Task: estimate the r2SCAN+U result for PuTl2Br2Cl4 (C2/m, no. 12).
Answer: unsigned on-site spin magnetic moment (Pu, w/ SOC) 3.70 Bohr magnetons and total spin mag. moment incl. SO coupling 3.86 μB per formula unit

Q: What does r2SCAN+U+rVV10 give for BiCu3O8Se2I (Pmmn, no. 59)?
A: The unsigned on-site spin magnetic moment (Cu, w/ SOC) is 0.69 Bohr magnetons and the total spin mag. moment incl. SO coupling is 2.99 μB per formula unit.